{"formula": "antiparallel bilayer of boron phosphide on WS2 midway between AbA Ba and AbA Cb stacking", "case": "registry given bottom first, anions in caps, strained to a shared lattice constant a", "xc": "DFT-LDA", "remark": "not checked against measurements", "energy relative to AbA Ba stacking [meV per unit cell]": -5.26, "interlayer distance between facing atomic planes [Å]": 3.362, "potential step (top vacuum minus bottom vacuum) [mV]": 160.1}
{"formula": "FeSi-type RuSi", "sg": "P213", "case": "B on Si's site", "xc": "HSE", "remark": "this method missed its lab check", "most positive stable charge state [e]": 0.00, "lowest charge state that is stable [e]": -1}
{"formula": "gaseous Rh(PF3)2", "case": "name: bis(trifluorophosphine)rhodium", "xc": "binary-encounter-Bethe (BEB) theory on Hartree-Fock orbitals with an ωB97M-V threshold", "remark": "not checked against measurements; its ionization threshold is unsure; Hartree-Fock's electronic state may differ from DFT's", "total electron-impact ionization cross section at 10 eV [Å²]": 0.161, "total electron-impact ionization cross section at 12 eV [Å²]": 0.613, "total electron-impact ionization cross section at 15 eV [Å²]": 1.63, "total electron-impact ionization cross section at 20 eV [Å²]": 3.48, "total electron-impact ionization cross section at 30 eV [Å²]": 7.90, "total electron-impact ionization cross section at 50 eV [Å²]": 12.7}
{"formula": "Si0.5Ge0.5(100)(2×1)-H with all dimer atoms singly H-terminated", "case": "reaction Si-H* + SiH(NMe2)3 → Si-SiH(NMe2)2* + HNMe2 (ligand exchange on a hydrogen-ended surface), surface cell area 1.22 nm²", "xc": "r2SCAN+rVV10", "remark": "one random arrangement of the alloy", "new Si-Si bond length in the product [Å]": 2.35}